Computed values

| crystal | symmetry | system | theory | remark | calculated E_g^dir [eV] |
|---|---|---|---|---|---|
| ZnIn2GeN4 | I-42m | - | HSE06 | - | 1.610 |
| M'-lutetium tantalate | P2/c | -1.5% biaxial strain in the (010) plane | HSE06 | - | 6.070 |
| Al4GaNP4 | Imm2 | +2% uniaxial strain along [001] | HSE06@PBE | - | 1.412 |
| BaMg2Si2O7 | C2/c | +2% uniaxial strain along [100] | GW (G0W0 from r2SCAN) | - | 7.295 |
| Rb2Sb2TeSe3 | P1 | - | HSE06 | - | 2.074 |
| LuBrClI | P-1 | on the lattice of LaBrClI | HSE06 | - | 3.674 |
| BaGeAs2O8 | C2/m | +1.6% biaxial strain in the (001) plane | vdW-DF | - | 2.964 |
| In5BiSe9 | Cm | - | HSE06+D3(BJ) | - | 1.835 |
| Sb2Sc2Se3Te3 | R3m | -1% biaxial strain in the (0001) plane | r2SCAN+D3(BJ) | - | 0.825 |
| GeBi4Se7 | P-3m1 | - | HSE12s | - | 0.824 |
| CsInBiH | P3m1 | - | r2SCANh | doubtful | 0.649 |
| Mg2PbZnTe4 | Pm | +1.5% uniaxial strain along [100], other dimensions held | PBEsol+D3 | - | 1.412 |